Simulation summary

LAK predicts that cubic perovskite YAlO3 has a CBM effective mass of 0.48 mₑ.

PBE+U predicts that tetragonal ordered SrHf0.5Ti0.5O3 [P4/mmm] (-1% [100] uniaxial strain) has a CBM effective mass of 0.65 mₑ.

LAK gives orthorhombic Ca3AsSb [Pmm2] (biaxially strained by +2% in the (001) plane) a CBM effective mass of 0.77 mₑ.

GGA-PBEsol gives ZrTi2O6 [C2] (+1.5% biaxial strain in the (100) plane) a CBM effective mass of 1.16 mₑ.

GGA-PBEsol gives tetragonal ordered PbZr0.5Hf0.5O3 [P4mm] a CBM effective mass of 0.32 mₑ.

LDA gives rhombohedral ordered Sc0.4Ga0.4Al0.2N [R3m] a CBM effective mass of 0.35 mₑ.

GGA-PBEsol predicts that tetragonal MgSnZn2O4 [P-42m] (-1.6% [001] uniaxial strain) has a CBM effective mass of 0.40 mₑ.

GGA-PBE gives Si2CO6 [C2] (+2% uniaxial strain along [010]) a CBM effective mass of 0.54 mₑ.